| formula | space group | method | result |
|---|---|---|---|
| SrCaAs2 | P-6m2 | DFT-r2SCAN | frequency of the highest optical mode at Γ in the computed cell 229.5 cm-1 |
| monoclinic Zn3SO2 | Pm | DFT-r2SCAN | frequency of the highest optical mode at Γ in the computed cell 535.9 cm-1; mixing enthalpy with respect to R3m ZnO and R3m ZnS 103.6 meV per atom |
| monoclinic ordered Ag2GeS2Te0.5Se0.5 | Cm | DFT-r2SCAN | frequency of the highest optical mode at Γ in the computed cell 404.1 cm-1; mixing enthalpy with respect to Cmc21 Ag2GeS2Se and Cmc21 Ag2GeS2Te 3.196 meV per atom |
| orthorhombic ordered HgCl1.5I0.5 | Pmm2 | r²SCAN+D3(BJ) | frequency of the highest optical mode at Γ in the computed cell 275.6 cm-1 |
| monoclinic ordered K0.5Rb0.5AlS2 | Pm | DFT-HSE06 | frequency of the highest optical mode at Γ in the computed cell 541.1 cm-1 |
| tetragonal Cs2SnCl4I2 | I4/mmm | DFT (LDA) | frequency of the highest optical mode at Γ in the computed cell 286.2 cm-1 |
| orthorhombic ordered Mg0.5Zn0.5S0.75Se0.25 | Cmm2 | DFT-PBEsol | frequency of the highest optical mode at Γ in the computed cell 344.8 cm-1 |
| rhombohedral Mg3Nb2O8 | R-3m | DFT-r2SCAN | frequency of the highest optical mode at Γ in the computed cell 863.8 cm-1 |
| monoclinic Hf2ZrSSe5 | Cm | HSE06+D3 | frequency of the highest optical mode at Γ in the computed cell 299.0 cm-1; mixing enthalpy with respect to P31m Zr3SSe5 and P31m Hf3SSe5 0.713 meV per atom |
| CuRhS2 | P-3m1 | PET-OMat-S (machine-learned potential) | frequency of the highest optical mode at Γ in the computed cell 314.1 cm-1 |
| monoclinic yttrium(III) bromide | C2/m | DFT (LDA) | frequency of the highest optical mode at Γ in the computed cell 227.6 cm-1 |
| monoclinic YIn5Bi2O14 | C2/m | DFT-r2SCAN | frequency of the highest optical mode at Γ in the computed cell 737.6 cm-1 |
| Ti3Nb2Co | P4/mmm | MACE-MPA-0 (machine-learned potential) | frequency of the highest optical mode at Γ in the computed cell 258.0 cm-1 |
| Sr3CaSO3 | Pm-3m | SG4 | frequency of the highest optical mode at Γ in the computed cell 355.7 cm-1; Voigt-Reuss-Hill Poisson ratio ν_VRH 0.225; speed of sound (longitudinal, polycrystalline) 5.847 km/s; transverse elastic wave velocity in the polycrystal 3.482 km/s; Debye temperature from elastic wave velocities 427.9 K |
| orthorhombic CaAuP | Cmcm | DFT-PBEsol | frequency of the highest optical mode at Γ in the computed cell 331.2 cm-1 |
| monoclinic V4PdPt | P2/m | PET-OMat-S (machine-learned potential) | frequency of the highest optical mode at Γ in the computed cell 309.1 cm-1 |